crystal & symmetry & case & method & remark & result \\
\hline
Sr$_2$SnO$_4$ (strontium tin oxide) & Cmce & Te dopant on a Sn site, 1 in 4 & DFT (r2SCAN) & - & lattice parameter a 5.760 Å; lattice parameter b 12.55 Å; unit cell dimension c 5.903 Å; avg. dopant–NN distance (6 neighbors) 2.138 Å; change in average atomic volume 2.503 % \\
Ag$_2$Cu$_5$Al$_5$ intermetallic & P3m1 & - & DFT (r2SCAN) & - & near-Fermi-level density of states (DOS, window half-width ≈ 0.4 eV) 0.294 states/eV per atom \\
NiCu$_3$ intermetallic & P4/mmm & Li dopant on a Cu site (next to 8 Cu and 4 Ni), 1 in 24 & DFT (PBEsol) & - & substitution energy E$_{sub}$ -0.03 eV \\
HfZrCTe & P63mc & neutral Hf-on-Zr antisite, 32-atom cell, from the pure elements & PET-OMat-S (machine-learned potential) & - & formation enthalpy 0.17 eV \\
AgYCaSrSe$_4$ & P2/m & - & DFT (LDA) & - & computed energy band gap 0.52 eV \\
Zn$_4$SSe$_3$ & P3m1 & (11-20) face, 5.9 Å film & DFT (PBEsol) & - & E$_{surf}$ 0.41 J/m2 \\
Ti$_2$RuAu intermetallic & P4/mmm & Ta dopant on a Ti site, 1 in 16 & hybrid DFT (HSE06) & doubtful: the cells may differ in a second way, such as a distortion that only some of them made, so their differences needn't come from the stated change & substitution energy E$_{sub}$ 0.31 eV \\
Co$_3$CuAl$_2$ intermetallic & P4mm & (110) face, 3.9 Å film & HISS & - & near-Fermi-level density of states (DOS, window half-width ≈ 0.2 eV) 0.220 states/eV per atom; maximum local spin moment 1.895 Bohr magnetons \\
NiRh$_3$Al$_8$ intermetallic & Pm-3m & - & MACE-MPA-0 (machine-learned potential) & - & v$_t$ (polycrystal) 2.893 km s⁻¹; θ$_D$ from elastic constants 379.7 K \\
HfSnSe$_4$ (hafnium tin selenide) & P-3m1 & Br dopant on a Se site (next to 3 Sn), 1 in 16 & r2SCAN+D3(BJ) & - & lattice parameter a 3.798 Å; unit cell dimension c 12.51 Å; avg. dopant–NN distance (3 neighbors) 2.893 Å; change in average atomic volume 1.268 % \\
BaLiOH & P4/nmm & neutral H vacancy defect, 32-atom cell & r2SCAN+D3(BJ) & - & total spin magnetic moment of the cell 1 Bohr magnetons; maximum local spin moment 0.017 Bohr magnetons \\
ZnIn$_2$ intermetallic & Fm-3m & - & r2SCAN+rVV10 & doubtful & near-Fermi-level density of states (DOS, window half-width ≈ 0.4 eV) 0.287 states/eV per atom \\
LaAuCuGa$_2$ intermetallic & P4/nmm & (110) face, 4.3 Å film & DFT (r2SCAN) & - & mean NN distance 2.602 Å; slab thickness between the outermost nuclei 2.651 Å; minimum atomic pair distance r$_{min}$ 2.451 Å \\
WMo3Se8 & Imm2 & neutral Se vacancy (site 2 of 4), 24-atom cell, from the pure elements & rVV10 & - & formation enthalpy 2.85 eV \\
Hf$_3$Co$_2$NiSi$_3$ (hafnium cobalt nickel silicide) & P3m1 & (11-20) face, 3.9 Å film & DFT (PBEsol) & - & near-Fermi-level density of states (DOS, window half-width ≈ 0.2 eV) 0.728 states/eV per atom \\
EuRhSi$_3$ (europium rhodium silicide) & I4mm & neutral Si vacancy defect (5-fold site), 25-atom cell, from the pure elements & MACE-MPA-0 (machine-learned potential) & - & formation enthalpy 1.89 eV \\
ZrPd$_6$Au$_2$ intermetallic & C2/m & - & hybrid DFT (HSE06) & - & near-Fermi-level density of states (DOS, window half-width ≈ 0.2 eV) 0.256 states/eV per atom \\
Ta$_5$Mo$_3$ intermetallic & C2/m & (010) face, 8.0 Å film & DFT (r2SCAN) & - & near-Fermi-level density of states (DOS, window half-width ≈ 0.2 eV) 0.918 states/eV per atom \\
ZrIr$_2$Si (zirconium iridium silicide) & - & (001) film, about 10 Å thick (on the ordered crystal's own axes) & DFT (PBEsol) & - & lattice parameter a 3.720 Å; lattice parameter b 9.560 Å; mean NN distance 2.431 Å; height difference Δz between the highest and lowest atoms 9.462 Å \\
Cd4HgSeTe4 & P1 & - & DFT (r2SCAN) & - & density ρ 6.057 g/cm3; mean NN distance 2.755 Å; lattice parameter a 6.478 Å; lattice parameter b 7.933 Å; unit cell dimension c 7.933 Å; mean Cd–neighbor distance (4 nearest neighbors) 2.806 Å \\
BaAl$_2$Te$_4$ (barium aluminum telluride) & P4/nbm & (100) face, 4.2 Å film & HISS & - & computed energy band gap 3.13 eV \\
Pt2Pd3 & I4/mmm & neutral Pd vacancy (next to 8 Pd and 4 Pt), 25-atom cell, Pd-rich & OFR2 & doubtful: it includes the strain energy of another functional's geometry & formation enthalpy 1.34 eV \\
CuAg$_2$SbSe$_4$ & I-42m & (100) face, 14.3 Å film & DFT (r2SCAN) & - & E$_{surf}$ 0.47 J/m2 \\
KCuC2 & P42/mmc & Ba substituting for K, 1 in 8 & DFT (PBEsol) & - & computed largest gap near E$_F$ 1.593 eV; computed energy gap between occupied and unoccupied states 0.000 eV \\